## antipolar Pbca HfO2 (100) slab in vacuum (6 cation layers), indexed with a = 10.0 Å, b = 5.2 Å, c = 5.0 Å, coverage of 1 H2O per 26 Å² on each surface
LDA on r²SCAN+rVV10 geometries results
remark: not checked against measurements; sensitive to the arrangement of H
absolute vacuum-level difference between the two surfaces: 0.00 eV

## freestanding (110)-oriented cubic Fm-3m ZrO2 thin film with a thickness of 8 cation layers, after adsorption of 3 H2O per 36 Å² on each of the two surfaces
r²SCAN on r²SCAN+rVV10 geometries results
remark: not checked against measurements; the film left that phase as it relaxed, and what it became depends on the search; some molecules are loosely bound and turn easily; sensitive to the arrangement of H
absolute vacuum-level difference between the two surfaces: 0.00 eV

## vacuum-separated Hf0.5Zr0.5O2 (-111) slab containing 5 cation layers and constructed from the monoclinic structure (space group P21/c), interleaved Hf and Zr planes, top and bottom surfaces each with 6 H2O adsorbed per 44 Å² cell
PBEsol on r²SCAN+rVV10 geometries results
remark: not checked against measurements; some molecules are loosely bound and turn easily; sensitive to the arrangement of H
absolute vacuum-level difference between the two surfaces: 0.03 eV